First-principles data

rhombohedral ZnBi2Cl4 (#167) / r2SCAN+rVV10 / density: 4.97 g/cm³ / energy above competing phases: 67 meV/atom / cohesive energy: 2.73 eV/atom
bixbyite V2O3 / r2SCAN meta-GGA / density: 4.86 g/cm³ / energy above competing phases: 24 meV/atom / cohesive energy: 6.20 eV/atom / states at Fermi level: 0.56 per eV per atom [experimental value: V2O3 (R-3c): cohesive energy = 6.21 eV per atom (heats of formation); V2O3 (corundum, R-3c): density = 5.0216 g/cm³ (298 K, X-ray diffraction)]
monoclinic Cu8Ba3KS8 (#12) / r2SCAN meta-GGA / density: 5.30 g/cm³ / energy above competing phases: 8 meV/atom / cohesive energy: 4.11 eV/atom / states at Fermi level: 0.47 per eV per atom
cubic ordered ZnTe0.75Se0.25 (#215) / r2SCAN+rVV10 / density: 5.63 g/cm³ / energy above competing phases: 18 meV/atom / cohesive energy: 2.71 eV/atom
tetragonal W2NbB (#86) / r2SCAN meta-GGA / density: 14.15 g/cm³ / energy above competing phases: 193 meV/atom / cohesive energy: 7.38 eV/atom / states at Fermi level: 0.53 per eV per atom
cubic Pt3LaSe4 (#223) / DFT-LDA / density: 10.36 g/cm³ / energy above competing phases: 102 meV/atom / states at Fermi level: 0.47 per eV per atom
orthorhombic TcGa3N4 (#31) / r2SCAN meta-GGA / density: 6.33 g/cm³ / energy above competing phases: 371 meV/atom / cohesive energy: 4.38 eV/atom
tetragonal VTiMgO4 (#91) / r2SCAN+U / density: 4.08 g/cm³ / energy above competing phases: -5 meV/atom
cubic Ru7Ti4As6 (#229) / revTPSS / density: 8.98 g/cm³ / states at Fermi level: 0.65 per eV per atom
tetragonal TiThLaCsO6 (#129) / r2SCAN meta-GGA / density: 6.74 g/cm³ / energy above competing phases: 44 meV/atom / cohesive energy: 6.70 eV/atom
CuAl2Si4O12 (C2) / r2SCAN+U+rVV10 / density: 3.31 g/cm³
cubic Mg26LiSe26I (#216) / DFT (PBEsol) / density: 3.29 g/cm³ / energy above competing phases: 69 meV/atom